Computed values

| formula | system | functional | remark | result |
|---|---|---|---|---|
| a-SiO2 with an OH site density of 4.1 sites/nm² | reaction O-H* + HfCl4 → O-HfCl3* + HCl at a full inhibitor layer of 1,3-dimethylimidazol-2-ylidene (bound by IMe + H* → C5H9N2*; 0.7 per nm²), lateral cell area: 1.45 nm² | optB88-vdW//r2SCAN+rVV10 | not checked against measurements; one patch of a glass that a learned potential made; the slab has a lower form | TS energy relative to separated reactants -1.44 eV; energy barrier with respect to the adsorbed state 0.79 eV; change in transition-state energy on inhibition, inhibited minus uninhibited, most favourable site on each surface -0.75 eV; adsorbed-product state energy with respect to the isolated reactants -1.86 eV; overall energy change of reaction from isolated reactants to isolated products -1.43 eV |
| TiN (100), bare | reaction Hf(NMe2)4 → C8H23HfN4* + H* (by C-H scission, on the surface's metal atoms; Hf(NMe2)4 = tetrakis(dimethylamido)hafnium) at a full inhibitor layer of butanal (bound by butanal → C4H7O* + ½ H2; 5.6 per nm²), less one molecule per cell,, lateral cell area: 1.78 nm² | optB88-vdW//r2SCAN+rVV10 | not checked against measurements; a higher saddle may lie on the way; an unconfirmed saddle | TS energy relative to separated reactants 1.44 eV; energy barrier with respect to the adsorbed state 2.48 eV; change in transition-state energy on inhibition, inhibited minus uninhibited, most favourable site on each surface 3.21 eV |